* hafnium tungsten cobalt silicide (HfWCoSi2) in I-4m2: PET-OMat-S (machine-learned potential) formation energy -0.32 eV per atom
* strontium iron iridium oxide (Sr3FeIr2O9) in Cmcm: PBE+U formation energy -2.15 eV per atom
* Sc3Al2InN6 in P31m: rev-vdW-DF2 formation energy -1.46 eV per atom
* titanium tungsten zirconium carbide (TiWZrC2) in R3m: PET-OMat-S (machine-learned potential) formation energy -0.60 eV per atom
* AuBa2SbTe4 in Pmmm: PET-OMAD-S (machine-learned potential) formation energy -0.64 eV per atom
* hafnium titanium germanide (HfTiGe2) in Cmmm: GGA-PBE (remark: doubtful: it includes the strain energy of another functional's geometry) formation energy -0.43 eV per atom
* lutetium aluminum carbide (LuAl3C3) in P63/mmc: PET-OMAD-S (machine-learned potential) formation energy -0.30 eV per atom
* Ta2GeSn in P3m1: PET-MAD-S 1.6 (machine-learned potential) formation energy 0.55 eV per atom
* tantalum tungsten carbide (TaWC2) in P4/mmm: LDA (remark: doubtful: it includes the strain energy of another functional's geometry) formation energy -0.24 eV per atom
* strontium magnesium bromide (SrMgBr4) in P4/mmm: GGA-PBEsol formation energy -1.74 eV per atom
* Co3Cu4Pt intermetallic in P3m1: GGA-PBEsol formation energy 0.08 eV per atom
* lithium lanthanum oxide (LiLaO2) in C2/m: GGA-PBEsol formation energy -2.80 eV per atom
* scandium bismuth ruthenium oxide (ScBiRu2O6) in P4/mmm: GGA-PBEsol formation energy -1.20 eV per atom
* titanium aluminum indium nitride (Ti4AlInN2) in P-6m2: GGA-PBEsol formation energy -1.26 eV per atom
* Ir5CoAl6 in Cmmm: GGA-PBEsol (remark: doubtful: it includes the strain energy of another functional's geometry) formation energy -0.89 eV per atom
* Cd3Cs2N2Se in P6/mmm: MS2 (remark: doubtful: it includes the strain energy of another functional's geometry) formation energy 0.22 eV per atom
* SnGeSiO6 in P2: GGA-PBE (remark: doubtful: it includes the strain energy of another functional's geometry) formation energy -1.85 eV per atom
* Ca2ZrSnO6 in P4/mmm: r²SCAN (remark: doubtful: it includes the strain energy of another functional's geometry) formation energy -2.91 eV per atom
* AsAlNSb in R3m: rSCAN formation energy 0.35 eV per atom
* Mn2Te3O8 in C2/c: PBE+U formation energy -1.74 eV per atom
* Fe4Co3Pt in Cmmm: LDA (remark: doubtful: it includes the strain energy of another functional's geometry) formation energy 0.07 eV per atom
* samarium rhenium iron germanide (SmRe3FeGe2) in Pnnm: GGA-PBE formation energy -0.23 eV per atom
* vanadium iridium tantalum oxide (VIr2TaO8) in Cmm2: LAK (remark: doubtful: it includes the strain energy of another functional's geometry) formation energy -2.04 eV per atom
* aluminum tantalum oxide (AlTaO4) in Cmmm: GGA-PBE (remark: doubtful: it includes the strain energy of another functional's geometry) formation energy -2.83 eV per atom
* Al2B4N3P3 in Cm: PBE+D3(BJ) formation energy -0.34 eV per atom
* YZn3PAs2 in P-6m2: GGA-PBE (remark: doubtful: it includes the strain energy of another functional's geometry) formation energy -0.38 eV per atom
* MgSiN2 in P-6m2: revTPSS (remark: doubtful: it includes the strain energy of another functional's geometry) formation energy 0.46 eV per atom
* manganese zirconium tin oxide (Mn2ZrSnO6) in R3: r²SCAN (remark: doubtful: it includes the strain energy of another functional's geometry) formation energy -2.46 eV per atom
* lanthanum yttrium tantalum oxide (LaYTa2O8) in C2: GGA-PBEsol formation energy -3.32 eV per atom
* In4B2As3Sb3 in C2: MACE-MPA-0 (machine-learned potential) formation energy 0.08 eV per atom
* Pb2TiZrO6 in P4/mmm: GGA-PBEsol (remark: doubtful: it includes the strain energy of another functional's geometry) formation energy -2.41 eV per atom
* MnAlSr2O5F in Pmmm: GGA-PBEsol (remark: not the ground state) formation energy -2.79 eV per atom